{"formula": "Mg6CrMnO8", "sg": "P4/mmm", "case": "neutral V_Mg defect (site 1 of 3), 32-atom cell", "xc": "OFR2", "density of states within about 0.4 eV of the Fermi level [states/eV per atom]": 0.068, "spin polarisation near the Fermi level [%]": 99.97, "net spin moment of the cell [μB]": 16, "largest spin moment on one atom [μB]": 4.249}
{"formula": "CrPd4(110) slab", "sg": "I4/m", "case": "8.6 Å film", "xc": "PBEsol+DMFT", "remark": "not the ground state", "largest lasting moment of a d shell in the paramagnet [μB]": 4.273, "largest instantaneous moment of a d shell [μB]": 4.372}
{"formula": "CaNiO3", "sg": "R-3c", "case": "(11-20) surface, 8.0 Å film", "xc": "HSE06", "remark": "doubtful", "theoretical smallest direct gap [eV]": 0.901}
{"formula": "MgMoF6", "sg": "C2/m", "case": "isolated sheet, 2 layers", "xc": "rVV10", "cleavage energy [J/m2]": 0.31}
{"formula": "paolovite (Pd2Sn)", "case": "(010) surface plane, 8.7 Å film", "xc": "HSE06", "work function [eV]": 4.63}
{"formula": "Ca8PN4", "sg": "F-43m", "case": "(001) surface, 15.7 Å film", "xc": "optPBE-vdW", "density of states within about 0.2 eV of the Fermi level [states/eV per atom]": 0.242}
{"formula": "Co2Sb3(11-20) slab", "sg": "R-3c", "case": "9.6 Å film", "xc": "r²SCAN", "work function [eV]": 4.66}
{"formula": "orthorhombic PtSi", "sg": "Pnma", "case": "Nb_Si defect, 1 in 16", "xc": "AM05", "density of states within about 0.4 eV of the Fermi level [states/eV per atom]": 0.308}
{"formula": "NbMo3S4Se4", "sg": "P-6m2", "xc": "r2SCAN+D3(BJ)", "lattice constant a [Å]": 3.272, "lattice constant c [Å]": 25.19}
{"formula": "GdPdAl", "case": "(10-10) film, about 12 Å thick, with Lu for the outermost Gd", "xc": "HSE06", "theoretical band gap [eV]": 0.00}
{"formula": "BaSrIn", "case": "(110) surface slab, about 14 Å thick, with Na for the outermost Ba", "xc": "PBEsol", "density of states within about 0.2 eV of the Fermi level [states/eV per atom]": 1.322}
{"formula": "MgRuO4(001) slab", "sg": "P2/c", "case": "7.6 Å film", "xc": "optB86b-vdW", "remark": "doubtful: it includes the strain energy of another functional's geometry", "surface energy [J/m2]": 1.36}